Computed values

Q: What does PBEsol give for Cl4CsGeRb (I4mm) (-1% uniaxial strain along [110])?
A: The energy relative to the unstrained cell is 0.227 meV/atom and the uniaxial stress, positive in tension is -0.230 GPa.

Q: What does PET-MAD-S 1.6 (machine-learned potential) give for CaV2O6 (C2/m) (-3% biaxial strain in the (001) plane)?
A: The volume is 14.0 Å³ per atom.

Task: estimate the r2SCAN result for CoGe2IrLu (I-4m2) (-1.5% biaxial strain in the (001) plane).
Answer: strain normal to the (001) plane 1.230 %

Q: What does PET-OMat-S (machine-learned potential) give for CrHfMo3Zr (R3m) (remark: without LO-TO splitting)?
A: The top optical phonon is 330 cm⁻¹.

Task: estimate the r2SCAN result for CaCoP2Pd (F222).
Answer: density of states within about 0.4 eV of the Fermi level 0.351 states/eV per atom, spin polarisation near the Fermi level -19.87 %, highest zone-centre vibration of the computed cell 406.0 cm⁻¹ and largest spin moment on one atom 1.493 μB

Task: estimate the N12 result for AlGeNi (F-43m) (at 12 GPa) (remark: without LO-TO splitting).
Answer: top optical phonon 340 cm⁻¹

Q: What does PET-OMat-S (machine-learned potential) give for As3Ni4Si (P-6m2)?
A: The shear modulus (Hill average) is 44.04 GPa, the Young's modulus (Hill average) is 119.7 GPa, the elastic constant C11 is 187.1 GPa, the elastic constant C12 is 133.9 GPa, the elastic constant C13 is 107.3 GPa and the elastic constant C33 is 204.8 GPa.

Task: estimate the PBEsol result for C5Sn3 (P-43m).
Answer: bulk modulus 168 GPa